First-principles data

Compound; Symmetry; System; Theory; Remark; Result
ErAgTe2; P-421m; -; PET-OMat-S (machine-learned potential); -; mean atomic volume 29.3 Å³ per atom
Pd4Ge; Cmmm; (100) surface, 6.0 Å film; HSE06; -; theoretical band gap 0.00 eV
Ge2ZrF8; C2/m; nanosheet, layer number N = 1; HSE06; -; theoretical minimum direct band gap 6.007 eV
TiAgIn; P63/mmc; (11-20) slab, 7.0 Å slab; HSE06; -; work function 4.53 eV
TaNb3Zn4; I4mm; -; mBEEF; -; "electronic DOS in a window of about ±0.4 eV centered on the Fermi energy 0.789 states/eV per atom; ΔE_mix vs. P4/nmm TaZn and P4/nmm NbZn -0.125 meV/atom"
Ba2SrTaO6; P21/c; -; r2SCAN; -; electronic DOS in a window of about ±0.4 eV centered on the Fermi energy 0.982 states/eV per atom
SnGe4Se2Te3; R3m; (11-20) slab, 8.3 Å slab; HSE06; -; theoretical band gap 0.95 eV
In6P2As3Sb; P-4m2; Te incorporated on the Sb sublattice (Te_Sb), substitution level 1/4; PBEsol; -; theoretical energy gap between occupied and unoccupied states 0.000 eV
Ti5Ru8Al3; P2/m; neutral Ti vacancy (next to 1 Al, 8 Ru and 5 Ti), 32-atom cell, from the pure elements; PBEsol; -; ΔEf 5.05 eV
YRuP; P-62m; neutral H in an interstitial position (H_i), 27-site supercell; r2SCAN; -; electronic DOS in a window of about ±0.4 eV centered on the Fermi energy 0.320 states/eV per atom
Ra2ScSbO6; Fm-3m; -; PBEsol; -; bulk modulus B 148 GPa
K2TeIBr3; Fmm2; -; PBEsol; -; bulk modulus B 11 GPa
CoCrP2; P21/m; -; r2SCAN; -; "a-axis lattice constant 5.170 Å; lattice constant b 3.105 Å; lattice parameter c 5.796 Å; lattice angle β of the conventional cell 90.39 °"
MgZrZn2; Fm-3m; (110) slab, 20.7 Å slab; HSEsol; -; theoretical band gap 0.00 eV
CsVCl6; F-43m; (110) slab, 17.7 Å slab; r2SCAN; -; surface energy 0.06 J m⁻²
CaAuCuGe2; I-4m2; (100) slab, 6.3 Å slab; HSE06; doubtful: it includes the strain energy of another functional's geometry; surface energy 0.97 J m⁻²